At the PET-MAD-S 1.6 (machine-learned potential) level, zirconium diarsenide (Pnma) ([100], [010] shear strain component = +4.5%) shows a strain-induced change in total energy of 10.54 meV per atom and a shearing stress (τ) of 3.891 GPa.